{"compound": "amorphous Si3N4 with 4.3 NH2 and 4.3 NH per nm²", "system": "reaction N-H* + SiMe3(NEt2) → N-SiMe3* + HNEt2 (SiMe3(NEt2) = (diethylamino)trimethylsilane), 1.16 nm² cell, gas at 10 Pa", "method": "transition-state theory on rev-vdW-DF2//r2SCAN+rVV10", "remark": "not checked against measurements; its edge-sharing tetrahedra may be unusually reactive; one patch of a glass that a learned potential made; the slab has a lower form", "Arrhenius activation energy of desorption of the gaseous product (250 °C) [eV]": 0.44, "log10 of the rate constant of desorption of the gaseous product in s⁻¹ (250 °C)": 12.8}
{"compound": "Cu2O(100) with bridging OH at an areal density of 5.6/nm², standing in for copper's native oxide", "system": "reaction O-H* + TiCl4 → O-TiCl3* + HCl, 1.43 nm² cell, gas at 10 Pa", "method": "transition-state theory on HSE06-D3(BJ)//r2SCAN+rVV10", "remark": "not checked against measurements; other bonds change too; with estimated vibrations", "Arrhenius activation energy of desorption of the gaseous product (250 °C) [eV]": 0.58, "log10 of the rate constant of desorption of the gaseous product in s⁻¹ (250 °C)": 10.0}
{"compound": "amorphous HfO2 surface with an OH density of 6.7 nm⁻²", "system": "reaction O-H* + HfCp2Me2 → O-Hf(C5H5)2Me* + CH4 (HfCp2Me2 = bis(cyclopentadienyl)dimethylhafnium) at a full inhibitor layer of butanethiol (bound by BuSH + OH* → C4H9S* + H2O; 3.3 per nm²), less one molecule per cell,, 1.19 nm² cell, gas at 10 Pa", "method": "transition-state theory on optB88-vdW//r2SCAN+rVV10", "remark": "not checked against measurements; one patch of a glass that a learned potential made; with estimated vibrations", "Arrhenius activation energy of desorption of the gaseous product (250 °C) [eV]": 0.06, "log10 of the rate constant of desorption of the gaseous product in s⁻¹ (250 °C)": 12.3}
{"compound": "amorphous SiO2 surface with an OH density of 4.1 nm⁻²", "system": "reaction O-H* + MoCp2H2 → O-MoH(C5H5)2* + H2 (MoCp2H2 = bis(cyclopentadienyl)dihydridomolybdenum) at a full inhibitor layer of bis(dimethylamino)dimethylsilane (bound by SiMe2(NMe2)2 + H* → SiC4H12N* + C2H7N; 2.1 per nm²), less one molecule per cell,, 1.45 nm² cell, gas at 10 Pa", "method": "transition-state theory on rev-vdW-DF2//r2SCAN+rVV10", "remark": "not checked against measurements; one patch of a glass that a learned potential made; the reference layer relaxed to a lower form; the slab has a lower form; with estimated vibrations", "Arrhenius activation energy of desorption of the gaseous product (250 °C) [eV]": 0.00, "log10 of the rate constant of desorption of the gaseous product in s⁻¹ (250 °C)": 12.3}
{"compound": "amorphous Ta2O5 surface with an OH density of 4.7 nm⁻²", "system": "reaction O-H* + SiMe3(NMe2) → O-SiMe3* + HNMe2 (SiMe3(NMe2) = (dimethylamino)trimethylsilane), 1.27 nm² cell, gas at 10 Pa", "method": "transition-state theory on ωB97M-V//r2SCAN+rVV10", "remark": "not checked against measurements; one patch of a glass that a learned potential made; the slab has a lower form; with estimated vibrations", "Arrhenius activation energy of desorption of the gaseous product (250 °C) [eV]": 0.35, "log10 of the rate constant of desorption of the gaseous product in s⁻¹ (250 °C)": 11.8}
{"compound": "amorphous Al2O3 surface with an OH density of 7.2 nm⁻²", "system": "reaction [C6H5S]* + MoO2Cl2 → Cl* + [C6H5S]MoO2Cl at a full inhibitor layer of benzenethiol (bound by PhSH + OH* → C6H5S* + H2O; 2.7 per nm²), 1.11 nm² cell, gas at 10 Pa", "method": "transition-state theory on HSE06-D3(BJ)//r2SCAN+rVV10", "remark": "not checked against measurements; one patch of a glass that a learned potential made; the slab has a lower form; with estimated vibrations", "Arrhenius activation energy of desorption of the gaseous product (400 °C) [eV]": 1.39, "log10 of the rate constant of desorption of the gaseous product in s⁻¹ (400 °C)": 7.9}
{"compound": "amorphous TiO2 surface with an OH density of 4.1 nm⁻²", "system": "reaction [C4H9S]* + Ru(tmm)(CO)3 → [C4H9S]Ru(tmm)(CO)2* + CO (Ru(tmm)(CO)3 = tricarbonyl(trimethylenemethane)ruthenium) at a full inhibitor layer of butanethiol (bound by BuSH + OH* → C4H9S* + H2O; 2.7 per nm²), less one molecule per cell,, 1.46 nm² cell, gas at 10 Pa", "method": "transition-state theory on HSE06-D3(BJ)//r2SCAN+rVV10", "remark": "not checked against measurements; one patch of a glass that a learned potential made; with estimated vibrations", "Arrhenius activation energy of desorption of the gaseous product (250 °C) [eV]": 0.19, "log10 of the rate constant of desorption of the gaseous product in s⁻¹ (250 °C)": 12.5}
{"compound": "clean copper (111) surface", "system": "reaction [C6H6N]* + Hf(MeCp)2Me(OMe) → Me* + [C6H6N]Hf(MeCp)2(OMe) (Hf(MeCp)2Me(OMe) = methoxo(methyl)bis(methylcyclopentadienyl)hafnium) at a full inhibitor layer of aniline (bound by aniline → C6H6N* + ½ H2; 5.4 per nm²), less one molecule per cell,, 1.48 nm² cell, gas at 10 Pa", "method": "transition-state theory on rev-vdW-DF2//r2SCAN+rVV10", "remark": "not checked against measurements; a surface atom is drawn up, over an unknown barrier; the separated products may be too high; with estimated vibrations", "Arrhenius activation energy of desorption of the gaseous product (250 °C) [eV]": 0.78, "log10 of the rate constant of desorption of the gaseous product in s⁻¹ (250 °C)": 12.1}
{"compound": "fully OH-covered 4H-SiC(0001) with one OH on each top Si site", "system": "reaction O-H* + MoO2Cl2 → O-MoO2Cl* + HCl, 0.98 nm² cell, gas at 10 Pa", "method": "transition-state theory on optB88-vdW//r2SCAN+rVV10", "remark": "not checked against measurements; on the hexagonally stacked one of this polytype's two terraces", "Arrhenius activation energy of desorption of the gaseous product (250 °C) [eV]": 0.28, "log10 of the rate constant of desorption of the gaseous product in s⁻¹ (250 °C)": 11.7}
{"compound": "clean ruthenium (0001) surface", "system": "reaction CH3O3S* + H2 → MeSO3H + H* at a full inhibitor layer of methanesulfonic acid (bound by MeSO3H → CH3SO3* + ½ H2; 5.7 per nm²), 1.57 nm² cell, gas at 10 Pa", "method": "transition-state theory on optB88-vdW//r2SCAN+rVV10", "remark": "r2SCAN+rVV10 missed its lab check on layers' densities and losses; the reference surface relaxed to a lower form", "Arrhenius activation energy of desorption of the gaseous product (250 °C) [eV]": 1.07, "log10 of the rate constant of desorption of the gaseous product in s⁻¹ (250 °C)": 8.4}